ordered ZnSe0.8Te0.2 [#156] / SevenNet-l3i5 (machine-learned potential) / c44 15.80 GPa / ν_H 0.341 / longitudinal wave speed c_L in a polycrystal 3.874 km/s / v_t (polycrystal) 1.901 km/s / Debye temperature from elastic wave velocities 217.7 K
Fe8Hg [I4/mmm] / PET-OMat-S (machine-learned potential) / c44 88.10 GPa / ν_H 0.315 / longitudinal wave speed c_L in a polycrystal 4.702 km/s / v_t (polycrystal) 2.442 km/s / Debye temperature from elastic wave velocities 348.6 K
HfTa2Si2C5 [R3m] / PET-OMAD-S (machine-learned potential) / c44 43.24 GPa / ν_H 0.333 / longitudinal wave speed c_L in a polycrystal 5.840 km/s / v_t (polycrystal) 2.925 km/s / Debye temperature from elastic wave velocities 416.8 K
AlGeS3 [#162] / PET-OMAD-S+D3(BJ) (machine-learned potential) / c44 2.92 GPa / ν_H 0.295
CaP2GeO6 [#148] / r²SCAN (remark: doubtful: the cell's symmetry or starting geometry may have kept it from a lower structure) / c44 30.73 GPa
Ag2BaGeSi [#107] / PET-OMat-S (machine-learned potential) / c44 41.47 GPa / ν_H 0.265 / longitudinal wave speed c_L in a polycrystal 3.884 km/s / v_t (polycrystal) 2.196 km/s / Debye temperature from elastic wave velocities 256.3 K
FeTlZn3O6 [#160] / PET-OMat-S (machine-learned potential) / c44 40.32 GPa / ν_H 0.353 / longitudinal wave speed c_L in a polycrystal 5.383 km/s / v_t (polycrystal) 2.567 km/s / Debye temperature from elastic wave velocities 367.0 K
Co13Ti3 [#187] / MACE-MPA-0 (machine-learned potential) / c44 62.37 GPa / ν_H 0.315 / longitudinal wave speed c_L in a polycrystal 5.770 km/s / v_t (polycrystal) 3.000 km/s / Debye temperature from elastic wave velocities 442.2 K
RbMgAs [P4/nmm] / PET-OMAD-S (machine-learned potential) / c44 12.16 GPa / ν_H 0.227 / longitudinal wave speed c_L in a polycrystal 3.603 km/s / v_t (polycrystal) 2.140 km/s / Debye temperature from elastic wave velocities 232.2 K
SnGe14Si [R3m] / PET-MAD-S 1.6 (machine-learned potential) / c44 31.85 GPa / ν_H 0.255 / estimated Vickers hardness (empirical correlation) 5.318 GPa / longitudinal wave speed c_L in a polycrystal 4.569 km/s / v_t (polycrystal) 2.619 km/s / Debye temperature from elastic wave velocities 302.3 K
RhPbF6 [#148] / SevenNet-l3i5 (machine-learned potential) / c44 20.94 GPa / ν_H 0.240 / longitudinal wave speed c_L in a polycrystal 2.514 km/s / v_t (polycrystal) 1.470 km/s / Debye temperature from elastic wave velocities 190.3 K
Pb4S2SeTe [R-3m], R-3m order with 20% unlike pairs / SevenNet-0 (machine-learned potential) / c44 32.54 GPa / highest Gamma-point phonon wavenumber of the calculated cell 217.3 1/cm / configurational energy relative to the ordered R-3m structure containing 40% unlike pairs 1.208 meV/atom / ν_H 0.300 / longitudinal wave speed c_L in a polycrystal 3.030 km/s / v_t (polycrystal) 1.620 km/s